Computed values

Crystal  Case  Method  Remark  Layer-resolved out-of-plane cation–anion polar shift (cation layer 1) [angstrom]  Layer-resolved out-of-plane cation–anion polar shift (cation layer 2) [angstrom]  Layer-resolved out-of-plane cation–anion polar shift (cation layer 3) [angstrom]  Layer-resolved out-of-plane cation–anion polar shift (cation layer 4) [angstrom]  Layer-resolved out-of-plane cation–anion polar shift (cation layer 5) [angstrom]  Layer-resolved out-of-plane cation–anion polar shift (cation layer 6) [angstrom]
a shorted capacitor of tetragonal (P4mm) BaTiO3 (001) between Pt(001) electrodes  17 cation planes thick, ending in BaO, fcc Pt strained to fit the film, abrupt single-domain model, with La in place of all the outermost cations at its top interface, polarized away from the top interface, reached by spontaneous reversal from the opposite polarity, planes counted from the interface that the polarization points away from  r2SCAN+rVV10  not checked against measurements  0.04  0.14  0.17  0.14  0.14  0.15
shorted capacitor of wurtzite Al0.67Sc0.33N (0001) on Pt(111) and under W-ended WN(0001)  8 cation planes thick, ordered alloy with zigzag chains of the rarer cation, fcc Pt and NiAs-type WN strained to fit the film, abrupt single-domain model, polarized away from the top interface, planes counted from the interface that the polarization points away from  r2SCAN+rVV10  not checked against measurements  0.60  0.53  0.54  0.55  0.55  0.54
a shorted capacitor of tetragonal (P4mm) PbZr0.5Ti0.5O3 (001) between O-ended RuO2(101) electrodes  11 cation planes thick, ending in (Zr,Ti)O2, ordered alloy, rutile RuO2 strained to fit the film, abrupt single-domain model, planes counted from the interface that the polarization points away from  r2SCAN+rVV10  not checked against measurements; the electrode is strained by up to 5.5%; an electrode reconstructed  0.35  0.43  0.27  0.36  0.27  0.36
shorted metal-ferroelectric-metal structure of Pca2_1 Hf<sub>0.5</sub>Zr<sub>0.5</sub>O<sub>2</sub>(111) with Ru(0001) as top and bottom electrodes  6 cation planes thick, ordered alloy, hcp Ru strained to fit the film, abrupt single-domain model, polarization counted from cubic fluorite, with W in place of the metal of the electrode's first plane at its top interface, polarized away from the top interface, planes counted from the interface that the polarization points away from  r2SCAN+rVV10  not checked against measurements  0.22  0.19  0.19  0.19  0.19  0.24